DFT results

CdPbSSe in R3m, neutral S vacancy, 28-atom cell, from the pure elements by PBEsol → defect formation energy 2.16 eV
LiO6SbSr3 in R-3c, neutral Li-on-Sr antisite, vs. pure elements, 44 atoms/cell by optB88-vdW (remark: doubtful: it includes the strain energy of another functional's geometry) → defect formation energy 4.85 eV
Co3NiSi8 in Pm-3m, neutral Co vacancy, vs. pure elements, 24 atoms/cell by WC (remark: doubtful: it includes the strain energy of another functional's geometry) → defect formation energy 2.85 eV
Cd4HgSe2Te3 in Imm2, neutral Se vacancy (site 2 of 2), vs. pure elements, 30 atoms/cell by LAK (remark: doubtful: it includes the strain energy of another functional's geometry) → defect formation energy 2.64 eV
MoS3Se5W3 in P3m1, neutral S-on-Se antisite (site 2 of 5), vs. pure elements, 36 atoms/cell by PBE+D3(BJ) → defect formation energy -0.60 eV
Bi2S3Sb2SeTe2, neutral S vacancy (site 1 of 3) in a sheet, vs. pure elements, 20 atoms/cell by PBE (remark: doubtful) → defect formation energy 1.19 eV
AsHg2I in R3m, neutral Hg-on-I antisite, vs. pure elements, 28 atoms/cell by r2SCAN → defect formation energy 2.17 eV
CHfNNb in R3m, neutral N vacancy, vs. pure elements, 28 atoms/cell by r2SCAN (remark: doubtful) → defect formation energy 2.56 eV
Mg3O4Zn in Pm-3m, neutral O vacancy (next to 6 Mg), vs. pure elements, 32 atoms/cell by SevenNet-l3i5+D3(BJ) (machine-learned potential) → defect formation energy 7.57 eV
CuPt-type AsGa2Sb, neutral Ga vacancy (next to 3 As and 1 Sb), vs. pure elements, 28 atoms/cell by PBE → defect formation energy 2.51 eV
beta-Mn2O7V2 in C2/m, neutral O vacancy (2-fold site), vs. pure elements, 33 atoms/cell by PBEsol (remark: doubtful: it includes the strain energy of another functional's geometry) → defect formation energy 4.05 eV
L-FOSb, neutral Sb vacancy, vs. pure elements, 24 atoms/cell by PBEsol+D3(BJ) (remark: doubtful: it includes the strain energy of another functional's geometry) → defect formation energy 5.72 eV